Simulation summary

[r2SCAN+U] AcCoIrO₆ (space group P312, No. 149): ⟨V_Bader⟩(Co) = 7.2 Å³, ⟨V_Bader⟩(Ac) = 22.4 Å³, ⟨V_Bader⟩(Ir) = 10.8 Å³, ⟨V_Bader⟩(O) = 13.3 Å³
[DFT-r2SCAN] HfNi₁₂Zn₃ (space group P4/mmm, No. 123): ⟨V_Bader⟩(Hf) = 11.7 Å³, ⟨V_Bader⟩(Ni) = 11.6 Å³, ⟨V_Bader⟩(Zn) = 10.5 Å³
[DFT-r2SCAN] PtCu₂Zn (space group I-4m2, No. 119): N(E_F) with SOC = 0.26 per eV per atom, cohesive energy with SOC = 3.90 eV/atom
[DFT-r2SCAN] Fe₂Co₅Ge (space group Pbam, No. 55): avg. Bader charge (Fe) = 0.35 e, avg. Bader charge (Co) = -0.12 e, avg. Bader charge (Ge) = -0.09 e